{"formula": "Th₇Co₄Ge₃Si₆", "sg": "P-6", "xc": "r2SCAN", "heat of formation [eV atom⁻¹]": -0.73}
{"formula": "CsIn₂Te₄", "sg": "C2/m", "xc": "r2SCAN+rVV10", "heat of formation [eV atom⁻¹]": -0.63}
{"formula": "Zr₃₆Au₁₇BC₁₈", "sg": "P-6m2", "xc": "r2SCAN", "heat of formation [eV atom⁻¹]": -0.73}
{"formula": "Nd₂Ni₂S", "sg": "R-3m", "xc": "r2SCAN", "heat of formation [eV atom⁻¹]": -1.09}
{"formula": "Mn₉Cu₂Al₅", "sg": "P4/mmm", "xc": "r2SCAN", "heat of formation [eV atom⁻¹]": -0.18}
{"formula": "ordered K₁.₅Na₀.₅Mg₃SnO₆", "sg": "C2/m", "xc": "r2SCAN+rVV10", "heat of formation [eV atom⁻¹]": -2.44}
{"formula": "KMgBi", "sg": "P4/nmm", "xc": "r2SCAN+rVV10", "heat of formation [eV atom⁻¹]": -0.62}
{"formula": "Sr₂₃MoSi₇PO₈", "sg": "Pm", "xc": "r2SCAN+rVV10", "heat of formation [eV atom⁻¹]": -1.46}